LDA predicts that ZrBi<sub>2</sub>SrO<sub>6</sub> (R-3) has a lowest optical phonon at the zone centre (negative if imaginary) of 107.8 cm⁻¹.
SevenNet-0+D3(BJ) (machine-learned potential) gives BiTeF (P3m1) (+0.8% uniaxial strain along [11-20]) (remark: doubtful: it relaxed to a cell whose proportions differ from the given one's by over 8%) a lowest optical phonon at the zone centre (negative if imaginary) of 80.38 cm⁻¹.
PET-OMAD-S (machine-learned potential) predicts that ZnCu<sub>2</sub>Sr<sub>2</sub> (Immm) has a lowest optical phonon at the zone centre (negative if imaginary) of 80.36 cm⁻¹.
MACE-MPA-0 (machine-learned potential) gives ordered Zn<sub>0.25</sub>Hg<sub>0.75</sub>S (R3m) a lowest optical phonon at the zone centre (negative if imaginary) of 22.51 cm⁻¹.